DFT results

compound  symmetry  method  result
CeBiNpN₂  I4mm  r2SCAN  sizes of spin moments (with spin-orbit coupling, Ce) 0.25 μB; sizes of spin moments (with spin-orbit coupling, Np) 2.28 μB; net spin moment (with spin-orbit coupling) 2.76 μB per formula unit
Cs2WI2Cl4  I4/mmm  r2SCAN+U+rVV10  electron mass (in the ab plane) 3.1 m_e
V₄WMn₅  P4/mmm  r2SCAN  permittivity at 633 nm (ε1) 5.6; permittivity at 633 nm (ε2) 19
Ag2GaAl4  R-3m  r2SCAN  electrons per atom (filled shells, Al 3p) 2.2; band centre from the Fermi level (filled shells, Al 3p) -4.40 eV
ScZr₃Ir₄  Pmmm  r2SCAN  colour CIELAB (L*) 77; colour CIELAB (a*) 1; colour CIELAB (b*) 4; colour CIELAB (C*) 4
Ce₂PCl₂  P3̄m1  r2SCAN+rVV10  magnetisation 0.19 T; spin polarisation at Fermi level 26 %
BaCa₁₀Mg₂  Fmmm  r2SCAN  permittivity at 633 nm (ε1) -8.6; permittivity at 633 nm (ε2) 3.8
RbLiPu₂Se₄  Cmcm  r2SCAN+rVV10 shifted to the HSE06 gap  refractive index at 589 nm (along a) 2.56; refractive index at 589 nm (along b) 2.41; refractive index at 589 nm (along c) 2.56
KTl₂Np₃O₁₂  R3̄m  r2SCAN shifted to the HSE06 gap  refractive index at long wavelengths 2.21; electronic permittivity 4.89; refractive index at 589 nm 2.36; birefringence at long wavelengths 0.076; birefringence at 589 nm 0.182; onset of direct absorption at 1 per μm 3.07 eV
Sr4Mg3Al  P4/mmm  r2SCAN  mean Bader charge (Sr) 1.17 e; mean Bader charge (Mg) -1.04 e; mean Bader charge (Al) -1.56 e
In₃ZrF₇  P1  r2SCAN+rVV10  volume 17.5 Å³ per atom
Mg₂MnCr₃S₈  R3̄m  r2SCAN  field gradient Vzz (Mg) -0.08 ×10²¹ V/m²; field gradient's asymmetry (Mg) 0.00; quadrupole coupling size (Mg) 0.396 MHz; highest NQR line (Mg) 0.119 MHz; field gradient Vzz (Mn) -0.97 ×10²¹ V/m²; field gradient's asymmetry (Mn) 0.00
CaY3Se4  I4/mmm  r2SCAN  permittivity at 633 nm (ε1) -3.1; permittivity at 633 nm (ε2) 1.4
Sc₂Rh₃Pt₃  Pmmm  r2SCAN  mean Bader charge (Sc) 1.66 e; mean Bader charge (Rh) -0.36 e; mean Bader charge (Pt) -0.75 e
Ca₃Ag₂Br₈  C2/m  r2SCAN+rVV10  mean Bader charge (Ag) 0.48 e; mean Bader charge (Ca) 1.56 e; mean Bader charge (Br) -0.71 e
CrFe2Rh  I-4m2  r2SCAN  energy of formation -0.04 eV per atom
LiRh2Si2  P4/mbm  r2SCAN  bulk modulus 180 GPa
Mg₃RuRh₂In₃  P6̄2m  r2SCAN  nearest neighbours (Ru–In) 2.71 Å; nearest neighbours (Rh–In) 2.74 Å; nearest neighbours (Mg–Rh) 2.86 Å
Mg₂PdGa₃  P6₃/mmc  r2SCAN  mean Bader basin volume (Mg) 6.5 Å³; mean Bader basin volume (Pd) 25.5 Å³; mean Bader basin volume (Ga) 20.7 Å³
YPdP  P63/mmc  r2SCAN  plasma frequency 2.96 eV; rms Fermi velocity 4.83 ×10⁵ m/s; resistivity times mean free path 31.3 ×10⁻¹⁶ Ω m²; lowest plasma frequency 2.69 eV; highest plasma frequency 3.08 eV; resistivity times mean free path along best axis 26.0 ×10⁻¹⁶ Ω m²
TiNi5Si  P4/mmm  HSE06  computed band gap 0.00 eV
Sr₂Co(OH)₆  P2₁/c  r2SCAN+U  elastic constant (C11) 84.8 GPa; elastic constant (C12) 44.4 GPa; elastic constant (C13) 39.5 GPa; elastic constant (C22) 100 GPa; elastic constant (C23) 41.5 GPa; elastic constant (C33) 95.7 GPa
Y4ScIn5  P4/mmm  r2SCAN  states at the Fermi level 0.47 per eV per atom
Ba2Fe2AlF11  P32  r2SCAN+U  gap slope with pressure -7.3 meV/GPa; computed gap slope with log volume 0.40 eV; computed least direct gap slope with log volume 0.39 eV; log moment slope with log volume 0.01; hydrostatic bulk modulus 54.6 GPa